We ran DFT-r2SCAN on an ordered Zr0.8Ti0.2N(310) slab (space group I4/m, No. 87) and found that its work function φ is 2.21 eV. We ran DFT-r2SCAN on a KMn4Se8(0001) slab (space group R-3m, No. 166) and found that its work function φ is 2.94 eV. We ran DFT-r2SCAN on a NbGeSb(001) slab (space group P4/nmm, No. 129) and found that its work function φ is 4.96 eV. When the (331) surface of Heusler LiNi2Ge (space group Fm-3m) (no spin) is calculated with DFT-r2SCAN, the work function φ is 3.78 eV. When a TaWB(101) slab (space group P4/mbm, No. 127) is calculated with DFT-r2SCAN, the work function φ is 3.94 eV. When a WGeAs(110) slab (space group C2/m, No. 12) is calculated with DFT-r2SCAN, the work function φ is 4.97 eV. When a MoPd7(10-1) slab (space group C2/m, No. 12) is calculated with DFT-r2SCAN, the work function φ is 4.68 eV. We ran DFT-r2SCAN on a Ca5Sn3O(100) slab (space group I4/mcm, No. 140) and found that its work function φ is 3.09 eV. We ran DFT-r2SCAN on a HfCuGeAs(112) slab (space group P4/nmm, No. 129) and found that its work function φ is 4.43 eV. We ran DFT-r2SCAN on a ZrFe3(11-26) slab (space group R-3m, No. 166) and found that its work function φ is 3.96 eV. When the (001) surface of AuSi (space group Cmcm) is calculated with DFT-r2SCAN, the work function φ is 5.17 eV. When a CsCl-type HfOs(211) slab is calculated with DFT-r2SCAN, the work function φ is 3.59 eV. When a CaRu2Ge2(001) slab (space group I4/mmm, No. 139) is calculated with DFT-r2SCAN, the work function φ is 2.51 eV. When a Co2RuGa(331) slab (space group Fm-3m, No. 225) is calculated with DFT-r2SCAN, the work function φ is 4.58 eV. We ran DFT-PBEsol on an Y2MgGa2(100) slab (space group P4/mbm, No. 127) and found that its work function φ is 3.69 eV. We ran r2SCAN+rVV10 on the (211) surface of Sc2Ni2In (space group P4/mbm) (no spin) and found that its work function φ is 3.87 eV. We ran DFT-r2SCAN on a Sc5S7(101) slab (space group C2/m, No. 12) and found that its work function φ is 4.39 eV. When a Sc6CP2(011) slab (space group P21/c, No. 14) is calculated with DFT-PBEsol, the work function φ is 3.60 eV. When the (100) surface of Ni2MnGa (space group I4/mmm) is calculated with DFT-r2SCAN, the work function φ is 4.55 eV. When a Co3InSn2(10-10) slab (space group P6/mmm, No. 191) is calculated with r2SCAN+rVV10, the work function φ is 4.51 eV. When a BaCu3Se3(001) slab (space group Immm, No. 71) is calculated with DFT-r2SCAN, the work function φ is 2.15 eV. We ran DFT-r2SCAN on a Sc2Ge3(110) slab (space group Immm, No. 71) and found that its work function φ is 4.28 eV. We ran DFT-r2SCAN on a CrAl7(201) slab (space group Cmmm, No. 65) and found that its work function φ is 4.23 eV. When the (120) surface of HfTi4Bi4 (space group I4/m) is calculated with DFT-PBEsol, the work function φ is 4.14 eV. When the (103) surface of PaRhAl5 (space group P4/mmm) is calculated with DFT-r2SCAN, the work function φ is 4.20 eV. When an Y3Zn4Si4(107) slab (space group Immm, No. 71) is calculated with DFT-r2SCAN, the work function φ is 3.97 eV. We ran r2SCAN+rVV10 on a PrPd2Sn4(311) slab (space group Cmcm, No. 63) and found that its work function φ is 4.17 eV. When a Fe4Ni5Zn(015) slab (space group Pmmm, No. 47) is calculated with DFT-r2SCAN, the work function φ is 4.87 eV. We ran DFT-r2SCAN on a CaMg4Sn2(221) slab (space group P42/mnm, No. 136) and found that its work function φ is 3.80 eV. When a Sr3Cu4Zn4(100) slab (space group Immm, No. 71) is calculated with DFT-r2SCAN, the work function φ is 3.25 eV. When a Ta8Os(0001) slab (space group R-3, No. 148) is calculated with r2SCAN+rVV10, the work function φ is 3.84 eV. We ran DFT-r2SCAN on a HoFe2Si2(103) slab (space group I4/mmm, No. 139) and found that its work function φ is 3.96 eV.